| Compound | Symmetry | System | Theory | Result |
|---|---|---|---|---|
| 4H-carborundum | P6_3mc | Pd dopant on a Si site, 4H polytype, Si(h) site, q = -1, S = 3/2, ~C_3v | HSE | net unpaired spin on all carbon atoms combined 1.66 electrons; net unpaired spin on all palladium atoms combined 1.02 electrons; net unpaired spin on all silicon atoms combined 0.32 electrons |
| carbon (C) | Fd-3m | Hf at a substitutional site, charge: -1 e, spin state: S = 1/2, approximate point group: -42m (D2d) | r2SCAN on HSE06 geometries | net unpaired spin on all carbon atoms combined 0.69 electrons; net unpaired spin on all hafnium atoms combined 0.31 electrons |
| monoclinic HfO2 | P21/c | C on O's site next to Ta on Hf's site, charge -2, spin 1/2, on the O site with 4 Hf at a mean 2.20 Å, about C1 symmetry | HSE | net unpaired spin on all carbon atoms combined 0.01 electrons; net unpaired spin on all hafnium atoms combined 0.14 electrons; net unpaired spin on all oxygen atoms combined 0.23 electrons; net unpaired spin on all tantalum atoms combined 0.61 electrons |